Task: estimate the r²SCAN+rVV10 result for SiSO4 (P1).
Answer: atomic volume 13.4 A^3/atom

Task: estimate the r²SCAN+U result for NiZr2O5 (Cmmm).
Answer: net magnetization 0.00 Bohr magnetons per atom